At the GGA-PBEsol level, the (010) surface of K2SrZn2S4 [C2/m] (8.0 Å film) shows an ionization potential (IP) of 4.17 eV.
At the GGA-PBEsol level, CaRhSb2(100) [P4/nmm] (10.8 Å film) shows a surface energy of 0.83 J/m².
According to HSE, a (001)-oriented film of CuBiO3 (about 13 Å thick (on the ordered crystal's own axes), with As for the outermost Bi) has a calculated energy band gap of 1.59 eV.
According to GGA-PBEsol, a neutral Ta vacancy (14-fold site) in Ta8Ir [I4/mmm] (27-atom cell) has a D(E) averaged from about 0.4 eV below to about 0.4 eV above E_F of 0.977 states/eV per atom.